First-principles data

| formula | space group | system | method | remark | result |
|---|---|---|---|---|---|
| bare Ag(111) | - | surface Ag atom (bonded to H and 9 Ag; 0.1 Å above the adsorbate-free surface's top heavy atom; one of 2 alike) beside the adsorbed product of the step N2H4 → NHNH2* + H* (N2H4 dissociates at a bond to H), coverage 0.87 per nm² | PBEsol ΔSCF on r²SCAN+rVV10 geometries | the product may have lower forms | Ag 3d5/2 core-level binding energy (CLBE, Fermi-level reference, aligned to one measured peak) 368.27 eV; Ag 3d5/2 CLS relative to the substrate component -0.04 eV |
| amorphous In-Ga-Zn oxide (In:Ga:Zn = 10:1:1) | - | O atom (bonded to 4 In; 2.96 Å from the defect) at interstitial H (charge +1; as a hydroxyl; nearest metals Zn at 2.5 Å, In at 2.8 Å, In at 2.9 Å, In at 3.0 Å and In at 3.0 Å) | r²SCAN | such values missed their lab check; a learned potential made the glass; the structure isn't a minimum in HSE06; includes a lasting rearrangement of the glass | ¹⁷O quadrupole coupling C_Q (eQV_zz/h) -2.56 MHz; asymmetry ηQ of the quadrupole coupling tensor 0.65 |
| regular silicon-silicon bond near the interface of SiO2 on Si(001) | - | 1.6 Å into the Si from interface 2, at a site bonded to 1 O + 3 Si | HSE06 | one site in one model | shortest distance across the site, Si-Si (charge state 0) 2.31 Å |
| Zn2 cluster adsorbed on monolayer MoTe2 | - | lowest form found, unreacted with the surface | PBEsol | the same calculation in r2SCAN+rVV10 missed its lab check | binding energy per atom relative to isolated adatoms (positive = bound) 0.13 eV; dissociation energy for loss of one atom as an isolated adatom 0.27 eV; energy per atom relative to the bulk metal 1.24 eV; average energy per atom needed to remove all atoms of the cluster from the surface to vacuum as free atoms 0.34 eV |
| the reaction (CH3)2NNH2* → CH3N(CH2)NH2* + H* on Rh(111) precovered with 9.9 F per nm² | - | 1.01 nm² cell | harmonic transition-state theory on rev-vdW-DF2 | this method missed its lab check on clean surfaces' barriers; any barrier to entering the layer is left out; may be too fast, as any rise to the separated fragments isn't counted | base-10 logarithm of the reaction probability per incident gas molecule at 300 °C, if not blocked by the layer 0.0 |
| bare (0001)-oriented β-Si3N4 surface | - | Ru atom (bonded to 7 C, and to N and Si of the surface) of intact adsorbed RuCp2, coverage 0.67 per nm² | HSE06 ΔSCF on r²SCAN+rVV10 geometries | not checked against measurements; the surface is metastable, as it has a lower form; partly dissociated, with a bond stretched by over 18%; less sure, as electrons probably drifted into a level that the hole pulls down; less sure for a transition metal in a compound | core-level Ru 3d5/2 binding-energy shift (relative to Ru bonded to 10 C in gaseous RuCp2) 0.95 eV |
| an O vacancy holding one H in amorphous In-Sn oxide (In:Sn = 1:1) | - | charge +1, with H bonded to Sn at 1.90 Å, In at 2.05 Å, and 2.58 Å from the nearest O | r²SCAN | a learned potential made the glass; this method's wavenumbers just missed their lab check | wavenumber of the stiffest harmonic H mode 1264 cm^-1; QTAIM charge of H -0.45 e |
| tetragonal Ta4N5 | #87 | F trapped at a vacancy of N, the lowest of the inequivalent N sites, F next to 4 Ta and 12 N, including the vacancy's formation, F taken from HF with release of H2, removed N referred to the pure element | r²SCAN | not checked against measurements | heat of solution without zero-point correction 2.49 eV; ZPE-corrected solution energy 2.42 eV |